DFT results

Within r²SCAN, a Si vacancy close to the SiO2/strained Si0.75Ge0.25(110) interface (in-plane lattice constant of Si) (z = 6.7 Å into Si0.75Ge0.25, with z = 0 at interface 1, site surrounded by 2 Ge and 2 Si nearest neighbours) (remark: one site in one model; the same calculation in HSE06 missed its lab check) is found to have a transition level above valence band of Si0.75Ge0.25 (0/-1) of 0.31 eV.
an interstitial H defect in the near-interface region of a HfO2/SiO2/Si0.75Ge0.25(001) stack with the Si0.75Ge0.25 strained to match Si (0.1 Å into the Si0.75Ge0.25 from interface 1, the upper (001) face of Si0.75Ge0.25 against SiO2, bonded to 1 Ge + 1 Si at charge +1, bonded to 1 Si at charge -1) was studied in HISS (remark: one site in one model; the same calculation in HSE06 missed its lab check), where its transition level above valence band of Si0.75Ge0.25 (+1/0) equals 0.60 eV and its transition level above valence band of Si0.75Ge0.25 (0/-1) equals 1.01 eV.
Zn on Si's site near the interface of pseudomorphic Si0.75Ge0.25 on Si(001) (2.0 Å into the Si from interface 1, at a site bonded to 4 Si) was studied in r²SCAN (remark: one site in one model; one charge is only metastable; the same calculation in HSE06 missed its lab check), where its transition level above valence band of Si0.75Ge0.25 (0/-1) equals -0.04 eV.